{"formula": "monoclinic Zr4Si3Ge", "sg": "No. 10", "xc": "PBE", "mean distance from the Zr site to its 12 nearest neighbours [Å]": 3.022}